A V_Ta center in baddeleyite-type tantalum oxide nitride was studied in r2SCAN with HSE06 band edges, where its ZPL of the conduction-band-to-defect transition (initial charge state -3) equals 1.58 eV, its d_FC (electron capture, initial charge state -3) equals 0.59 eV, its average vibrational quantum for electron capture by a centre of charge -3 equals 52 meV, its lower bound to the Huang-Rhys S factor for electron capture at a centre in charge state -3 equals 11.4, its classical ΔE_b for nonradiative electron capture at charge -3 equals 0.42 eV and its vertical emission energy for radiative electron capture by the -3 state equals 0.99 eV.
Within r2SCAN with HSE06 band edges, a Ho_Sr center in SrMoO4 (strontium molybdate(VI)) (space group P21/c) is found to have a zero-phonon line (ZPL) for hole capture at q = 0 of 4.77 eV, a Franck-Condon shift d_FC for capture of a hole by a center of charge 0 of 1.37 eV, a ⟨ħω⟩ (h⁺ capture, initial q = 0) of 62 meV, a classical energy barrier for hole capture by multiphonon emission at charge 0 of 2.10 eV, an E_em (radiative h⁺ capture, initial charge 0) of 3.40 eV and a PL FWHM (300 K, hole capture, initial charge 0) of 0.75 eV.